First-principles data

Compound  Symmetry  Case  Method  Remark  Result  observed
InNaO  P4/mmm  -  PBE  -  average volume per atom 17.4 Å³ per atom  -
NaAgLi2H8N4  C2  -  PBE+D3(BJ)  -  effective mass of electrons 0.57 m_e  -
Ga₂AlAs₃  Imm2  +2% [010] uniaxial strain  PET-OMAD-S (machine-learned potential)  -  average volume per atom 23.0 Å³ per atom  -
TaAl  P4/mmm  -  PBE  -  average volume per atom 16.8 Å³ per atom  -
ordered YAl₀.₅In₀.₅N₂  Cm  -  PET-OMAD-S+D3(BJ) (machine-learned potential)  -  average volume per atom 12.2 Å³ per atom  -
Cs₆Mn₂O₇  P2₁/c  -  PBE+U  -  formation energy -1.71 eV atom⁻¹  -
ordered Hf₀.₅Zr₀.₅O₂  P4̄m2  -  PBE  -  average volume per atom 11.4 Å³ per atom  -
sodium orthovanadate (Na₃VO₄)  I4̄2m  +2.4% biaxial strain parallel to (001), zero out-of-plane strain  r2SCAN0  -  theoretical lowest direct band-gap energy E_dir 6.681 eV  -
ordered Mg₀.₅Zn₀.₅O  P3m1  biaxial ε∥ = -2%, (101̄0) plane  PBE+D3  -  effective mass of electrons 0.25 m_e  -
ScGaO₃  R32  -  PBEsol+D3(BJ)  doubtful  hole effective mass mh* harmonically averaged over directions 1.414 m_e  -
ordered Al₀.₅Ga₀.₅N  R3̄m  -  PBEsol  -  average volume per atom 8.9 Å³ per atom  -
TaNbSe₅  Pm  -  TPSS  doubtful: it includes the strain energy of another functional's geometry  formation energy -0.39 eV atom⁻¹  -
Hf3TiN4  Pm-3m  -  MACE-MPA-0 (machine-learned potential)  -  bulk modulus K 280 GPa  -
GeSiC  Imm2  -  LDA  -  density of states within about 0.2 eV of the Fermi energy 0.101 states/eV per atom  -
CaMgCl₄  C2/m  uniaxial [010] strain of +2%, laterally clamped  PBE+D3(BJ)  -  lowest q = 0 optical phonon frequency ν_opt (minus sign if imaginary) 80.45 1/cm  -
GaBPSb  P3m1  -  PBEsol+D3(BJ)  -  theoretical lowest direct band-gap energy E_dir 0.899 eV  -
cubic indium arsenide  F4̄3m  biaxial ε∥ = +2.4%, (111) plane  PBEsol+D3(BJ)  -  strain energy 11.42 meV per atom; average in-plane stress (σxx + σyy)/2 (tensile > 0) 2.676 GPa  -
Fe₄PtNi₅  P2/m  -4.5% biaxial strain parallel to (100), zero out-of-plane strain  PBE  -  magnetic moment 1.34 μB per atom  -
ordered CoGe₀.₅Si₀.₅  P2₁  [001], [010] shear strain component = +3%  r2SCAN  -  theoretical bandgap energy 0.00 eV  -
La₂TiInO₆  P4/mmm  -  r2SCAN  doubtful  density of states within about 0.2 eV of the Fermi energy 0.405 states/eV per atom  -
ordered NbW₀.₅Mo₀.₅S₃Se  -  sheet, biaxially strained in plane by +1.5%  PET-OMat-S (machine-learned potential)  -  strain energy 5.391 meV per atom; average in-plane stress (tensile positive) 1.790 N/m  -
ScBi₂GaO₆  R3  -  LAK  doubtful  hole effective mass mh* harmonically averaged over directions 2.142 m_e  -
NbVO5  Cm  +1.6% biaxial strain in the (001) plane, other dimensions held  HSEsol  -  theoretical lowest direct band-gap energy E_dir 3.253 eV  -
PdTa2S4Se2  -  sheet, +1% biaxial strain in its plane  PET-OMAD-S (machine-learned potential)  -  strain energy 2.123 meV per atom; average in-plane stress (tensile positive) 1.003 N/m  -
Rb₂LuAgI₆  Fm3̄m  keeping the K₂LuAgI₆ lattice  PBE0@PBE  -  theoretical bandgap energy 3.95 eV  -
Sn2GeSi  Pm  -  PBE  -  density of states within about 0.4 eV of the Fermi energy 0.089 states/eV per atom  -
TaNb2N3  Amm2  -  LAK  -  density of states within about 0.4 eV of the Fermi energy 0.160 states/eV per atom  -
PtNi₃GeSi₃  Pm  +1.5% [100] uniaxial strain  PBEsol  -  density of states within about 0.2 eV of the Fermi energy 0.289 states/eV per atom; axial stress under uniaxial loading (tensile positive) 3.077 GPa  -
Ti₂CN  Pmmm  Pmmm site ordering  PBEsol  -  formation energy -1.43 eV atom⁻¹  -
Cd₃SSeTe  Imm2  -  Stillinger-Weber (force field)  -  average volume per atom 28.6 Å³ per atom  -
tin monoxide (SnO)  Cmce  -  rev-vdW-DF2  -  lattice parameter a 4.600 angstrom; lattice parameter b 5.156 angstrom; c lattice constant 12.13 angstrom; density 6.220 g/cm³; mean nearest-neighbor separation 2.162 angstrom  SnO (tetragonal, P4/nmm): density 6.446 g/cm³
SrPbTi2O6  P4mm  at 5 GPa  PBE  -  relative change in volume ΔV/V0 -5.811 %  -